DFT results

Task: estimate the rev-vdW-DF2 result for CH3CH2CH(ads) → CH3CH2C(ads) + H(ads) on Si-terminated NiSi2(111) (remark: this method missed its lab check).
Answer: energy barrier for the surface reaction from the adsorbed initial state 1.54 eV

Q: What does PBEsol give for the polar Pca2₁ phase of ZrO2 with 6.25 cat.% Sc and compensating vacancies on 1.56% of O sites ((001) film at +1% biaxial strain, one quasi-random Zr30Sc2O63 cell, uniform polarization reversal with oxygen crossing the cation planes, through Pbcm) (remark: the same calculation in r2SCAN+rVV10 missed its lab check; real films switch at far lower fields)?
A: The intrinsic switching field from the maximum slope of the energy path, forward is 15.1 MV/cm and the intrinsic coercive field from the maximum slope of the switching path, backward is 14.8 MV/cm.